Computed values

amorphous Si40O70 cell representing SiOₓ at x = 1.75, one NH3 molecule, static geometry at the minimum-energy site of one simulation cell, centre 2.44 Å from the closest atom of the guest-free glass, closest contact N···Si = 2.13 Å
functional: r²SCAN+rVV10
remark: the glass is a bond-switching model
total Bader charge of the molecule: 0.05 e
maximum bond length in the molecule: 1.024 Å
maximum host-atom displacement: 0.26 Å
glass strain energy: 0.61 eV